r2SCAN run on Al4Au8Ca [C2/m], neutral aluminum interstitial, 26-atom host supercell finished: largest shift of a host atom = 0.411 Å
r²SCAN+D3(BJ) run on Sn4Al2O11 [P-1] finished: volume = 12.4 Å³ per atom
PET-MAD-S 1.6 (machine-learned potential) run on PtTi2 [I4/mmm] finished: elastic constant C44 = 90.03 GPa, Poisson's ratio (Hill average) = 0.311, longitudinal speed of sound in a polycrystal = 4.730 km/s, transverse speed of sound in a polycrystal = 2.475 km/s, elastic Debye temperature = 328.1 K
r²SCAN+D3(BJ) run on BaCdOS [P63mc], (11-20) surface, 8.3 Å film (remark: doubtful: it includes the strain energy of another functional's geometry) finished: surface energy = 0.70 J/m²
HSE06+D3(BJ) run on HfSn2Se6 [P-3m1], neutral Se-on-Sn antisite, 36-atom cell finished: computed widest gap near the Fermi level = 1.208 eV, computed gap between filled and empty levels = 1.208 eV
PET-OMat-S (machine-learned potential) run on BaCaZnIn [F-43m], Hf substituting for Ca, 1 in 8 finished: substitution energy = 1.60 eV
rVV10 run on PtNbHfS6 [P3m1], neutral platinum interstitial, 36-atom host supercell finished: density of states within about 0.4 eV of the Fermi level = 0.293 states/eV per atom
HSE06 run on ZrGeO4 [I41/a], Ni substituting for Ge, 1 in 4 (remark: doubtful: it includes the strain energy of another functional's geometry) finished: substitution energy = 5.07 eV
r2SCAN run on La2AsSe [Pmmn] finished: density of states within about 0.4 eV of the Fermi level = 0.392 states/eV per atom
EV93 run on RbCl2F [P4/mmm] (remark: doubtful) finished: hole mass (harmonic mean over directions) = 2.756 m_e
PBEsol run on AuCrSe4 [P2/m], neutral gold vacancy defect, 24-atom cell, μ_i = μ_i(pure element) finished: formation energy = 1.38 eV
HSE03 run on Pd8Cr(100) slab [I4/mmm], 8.2 Å thin film (remark: not the ground state; doubtful) finished: work function = 4.56 eV